We ran r2SCAN+D3(BJ) on AlLa2SbTe6 (Cm) and found that its mean distance from the Al site to its 3 nearest neighbours is 2.719 Å.